- vacuum-separated ZrO₂ (010) slab containing 6 cation planes and constructed from the non-centrosymmetric orthorhombic structure (space group Pca2_1), polar along c, each face carrying 1 HCl per 27 Å² surface cell: r2SCAN+rVV10 (remark: not checked against measurements) average bond length d_avg between surface OH and its 2 coordinating cations 2.13 Å, mean net Bader charge of OH bridging 2 cations at the surface -0.68 e
- amorphous InGaZnO4, In atom (neighbours O at 2.04, 2.14, 2.19 and 2.19 Å; nearest metal Zn at 3.13 Å; 1.96 Å from the defect) with the most spin in its sphere at an O vacancy (charge +1; the missing O was bonded to 3 In and 1 Zn; nearest metals Zn at 1.8 Å, In at 2.0 Å, In at 2.3 Å, In at 2.5 Å and Ga at 3.6 Å): r²SCAN (remark: a learned potential made the glass; this form is never the stable one in HSE06) s-orbital spin population in the atom's PAW sphere 0.035 electrons, p contribution to the atom's net spin in its projector augmented-wave (PAW) sphere 0.037 electrons, d contribution to the atomic spin moment inside the PAW sphere 0.012 electrons
- quartz (silicon dioxide) (P3₂21, No. 154), O–As complex (Oᵢ–As_Si), charge 0, spin 1/2, about C1 symmetry, nucleus: As with 5 O at 1.71 to 1.78 Å, part of the defect, 1.72 Å from the atom with the most spin: DD-PBE0 on HSE06 geometries (remark: the isotropic part lacks core polarization) ⁷⁵As isotropic hfcc -159 MHz, b(⁷⁵As) (anisotropic hf term, A∥ = a + 2b) -3.72 MHz
- aqueous species Ge(OH)(H₂O)₃⁺, sawhorse structure, 2S + 1 = 1: B3LYP-D4/C-PCM with no outer waters O–H bond length for the most positively charged H 0.974 Å, zero-point energy (ZPE) 223.6 kJ/mol, coordination number of Ge 4
- clean Si(001)-2×1 with rebonded SB steps, reaction SiH4(g) → SiH3* + H* (dissociative adsorption) at the two atoms of the upper terrace's last dimer (bare Si and bare Si), 4.73 nm² cell: transition-state theory on r2SCAN+rVV10 (remark: this method missed its lab check on barriers; the steps were kept buckled, though a level form with spins is lower in some methods) base-10 logarithm of the per-site rate (s⁻¹, per free site) of barrier crossing from the gas at 1 Torr and 400 °C 2.9, base-10 logarithm of the per-site rate (s⁻¹, per free site) of barrier crossing from the gas at 1 Torr and 600 °C 2.9, base-10 logarithm of the per-site rate (s⁻¹, per free site) of barrier crossing from the gas at 1 Torr and 800 °C 3.0, base-10 logarithm of the per-site rate (s⁻¹, per free site) of barrier crossing from the gas at 1 Torr and 1000 °C 3.1, log10(k/s⁻¹) from the adsorbed state at 400 °C 8.8, log10(k/s⁻¹) from the adsorbed state at 600 °C 9.5
- N₂ adsorbed on the clean m-HfO₂(-111) surface, coverage 0.76 × 10¹⁴ cm⁻², molecular state: r2SCAN+rVV10 d_min(N_ads-Hf_surf) 2.53 Å, largest-magnitude change in N-N bond length on adsorption (signed) -0.001 Å
- Mo(110) surface covered by half a monolayer of oxygen on triply coordinated sites in a (2×1) pattern, Mo(CO)6 adsorbed, 1.12 nm² surface unit cell: RPBE//r2SCAN+rVV10 (remark: not checked against measurements) adsorption energy of the intact molecule, negative when bound 1.55 eV
- Ta at the symmetric [1-210] tilt grain boundary with (10-12) boundary plane in hcp Ru, A = 0.69 nm² per solute: RPBE (remark: the same calculation in r2SCAN missed its lab check) lowest segregation energy, referenced to a substitutional site in bulk Ru (negative values favour segregation) -0.48 eV